[ωB97M-V//ωB97X-D3(BJ)] the gas-phase dissociation AlMe(AsH3)⁻ → Al(AsH3)⁻ + CH3 (remark: not checked against measurements; more diffuse functions might bind the anion more; the ion is at best metastable): dissociation energy at 0 K = 2.57 eV
[ωB97M-V//ωB97X-D3(BJ)] gas-phase dissociation TeMe(SiH3)⁻ (in loosely held pieces) → TeMe + SiH3⁻ (remark: not checked against measurements): dissociation energy at 0 K = 1.35 eV
[ωB97M-V//ωB97X-D3(BJ)] gas-phase dissociation SnEtCl3⁻ → SnEtCl2⁻ + Cl (remark: not checked against measurements): dissociation energy at 0 K = 2.43 eV
[ωB97M-V//ωB97X-D3(BJ)] the gas-phase dissociation Cr(PF3)⁻ → Cr + PF3⁻ (remark: not checked against measurements): dissociation energy at 0 K = 1.16 eV
[ωB97M-V//ωB97X-D3(BJ)] the gas-phase dissociation GeMe2(OMe)2⁺ → GeMe(OMe)2⁺ + CH3 (remark: not checked against measurements): dissociation energy at 0 K = 1.02 eV
[ωB97M-V//ωB97X-D3(BJ)] the gas-phase dissociation B(CF3)2⁻ → B(CF3) + CF3⁻ (remark: not checked against measurements; a ground state's spin is unsure): dissociation energy at 0 K = 3.51 eV
[ωB97M-V//ωB97X-D3(BJ)] breakup of the free negative ion GeF2(NH2)2⁻ into GeF(NH2)2 and F⁻ fragments (remark: not checked against measurements): dissociation energy at 0 K = 2.39 eV
[ωB97M-V//ωB97X-D3(BJ)] gas-phase dissociation Se(OH)(OMe)⁻ → Se(OH)⁻ + OCH3 (remark: not checked against measurements): dissociation energy at 0 K = 1.34 eV
[ωB97M-V//ωB97X-D3(BJ)] gas-phase dissociation AlMe2(OiPr)⁻ → AlMe2 + OiPr⁻ (remark: not checked against measurements; the ion is at best metastable): dissociation energy at 0 K = 3.23 eV
[ωB97M-V//ωB97X-D3(BJ)] gas-phase unimolecular decomposition of the SiCl2(C2H4) cation to the SiCl2 cation and neutral C2H4 (remark: not checked against measurements): dissociation energy at 0 K = 1.99 eV
[ωB97M-V//ωB97X-D3(BJ)] breakup of the free negative ion CoH2Cl⁻ into CoHCl and H⁻ fragments (remark: not checked against measurements; unsure, as CCSD(T) disagrees): dissociation energy at 0 K = 3.36 eV
[ωB97M-V//ωB97X-D3(BJ)] the gas-phase dissociation Sb(CF3)Cl2⁺ → Sb(CF3)Cl⁺ + Cl (remark: not checked against measurements): dissociation energy at 0 K = 2.17 eV
[ωB97M-V//ωB97X-D3(BJ)] gas-phase dissociation TiCl2(OEt)⁺ → TiCl2 + OEt⁺ (rearranged) (remark: not checked against measurements; unsure, as CCSD(T) disagrees): dissociation energy at 0 K = 2.46 eV
[ωB97M-V//ωB97X-D3(BJ)] the gas-phase dissociation Mg(NH2)(NEt2)⁻ → Mg(NEt2) + NH2⁻ (remark: not checked against measurements): dissociation energy at 0 K = 3.09 eV
[ωB97M-V//ωB97X-D3(BJ)] gas-phase fragmentation of the ZnHBr⁻ anion to ZnBr⁻ and atomic hydrogen (remark: not checked against measurements): dissociation energy at 0 K = 1.48 eV
[ωB97M-V//ωB97X-D3(BJ)] gas-phase dissociation TiH(NHMe)3⁺ (rearranged) → Ti(NHMe)3⁺ + H (remark: not checked against measurements): dissociation energy at 0 K = 2.42 eV
[ωB97M-V//ωB97X-D3(BJ)] gas-phase dissociation ZrF4(NCMe)⁺ (rearranged) → ZrF4⁺ + MeCN, NCMe: acetonitrile (remark: not checked against measurements): dissociation energy at 0 K = 3.54 eV
[ωB97M-V//ωB97X-D3(BJ)] reaction CoH(CO)3⁺(g) → Co(CO)3⁺(g) + H(g) (remark: not checked against measurements; unsure, as CCSD(T) disagrees; the double hybrid and the other functionals disagree): dissociation energy at 0 K = 1.89 eV
[ωB97M-V//ωB97X-D3(BJ)] gas-phase dissociation Mo(iPr)F5⁻ → Mo(iPr)F4 + F⁻ (remark: not checked against measurements): dissociation energy at 0 K = 3.41 eV
[ωB97M-V//ωB97X-D3(BJ)] gas-phase dissociation VO(OiPr)⁻ → VO + OiPr⁻ (remark: not checked against measurements): dissociation energy at 0 K = 3.62 eV
[ωB97M-V//ωB97X-D3(BJ)] gas-phase unimolecular decomposition of the TaF(OH) cation to the TaF cation and neutral OH (remark: not checked against measurements): dissociation energy at 0 K = 5.77 eV
[ωB97M-V//ωB97X-D3(BJ)] breakup of the free diatomic anion RhS⁻ into Rh⁻ and a neutral sulfur atom (remark: not checked against measurements; an atom's spin-orbit lowering may be too small): dissociation energy at 0 K = 4.17 eV
[ωB97M-V//ωB97X-D3(BJ)] gas-phase dissociation PMe2(iPr)⁺ → PMe2⁺ + iPr (remark: not checked against measurements): dissociation energy at 0 K = 3.05 eV
[ωB97M-V//ωB97X-D3(BJ)] gas-phase dissociation SnMe3(OPh)⁻ → SnMe3 + OPh⁻ (remark: not checked against measurements): dissociation energy at 0 K = 0.87 eV
[ωB97M-V//ωB97X-D3(BJ)] gas-phase dissociation GeH2(AsH3)⁻ (rearranged) → GeH(AsH3)⁻ (rearranged) + H (remark: not checked against measurements): dissociation energy at 0 K = 0.94 eV
[ωB97M-V//ωB97X-D3(BJ)] the gas-phase dissociation SiMeI3⁻ → SiMeI2 + I⁻ (remark: not checked against measurements): dissociation energy at 0 K = 1.42 eV
[ωB97M-V//ωB97X-D3(BJ)] the gas-phase dissociation IrBr4⁻ → IrBr3 + Br⁻ (remark: not checked against measurements): dissociation energy at 0 K = 3.02 eV
[ωB97M-V//ωB97X-D3(BJ)] gas-phase dissociation SiMe2(OiPr)⁻ → SiMe(OiPr)⁻ + CH3 (remark: not checked against measurements): dissociation energy at 0 K = 3.14 eV
[ωB97M-V//ωB97X-D3(BJ)] gas-phase dissociation Sn(NMe2)3⁻ → Sn(NMe2)2 + NMe2⁻ (remark: not checked against measurements): dissociation energy at 0 K = 2.62 eV
[ωB97M-V//ωB97X-D3(BJ)] unimolecular decomposition of the isolated Ge(NCO)4 cation to Ge(NCO)3 + NCO⁺ (remark: not checked against measurements): dissociation energy at 0 K = 4.85 eV
[ωB97M-V//ωB97X-D3(BJ)] gas-phase dissociation B(SiMe3)Cl2⁺ → BCl2 + SiMe3⁺ (remark: not checked against measurements): dissociation energy at 0 K = 1.19 eV
[ωB97M-V//ωB97X-D3(BJ)] reaction PH(NH2)⁺(g) → P(NH2)⁺(g) + H(g) (remark: not checked against measurements): dissociation energy at 0 K = 3.35 eV